We ran PBE0 on Ca3Al2Si3O12 (Ia-3d) and found that its optical dielectric constant is 2.97.